Simulation summary

When WGeO<sub>4</sub> (I4<sub>1</sub>md, #109) is calculated with DFT (LDA), the DOS within ~0.4 eV of E<sub>F</sub> is 0.424 states/eV per atom.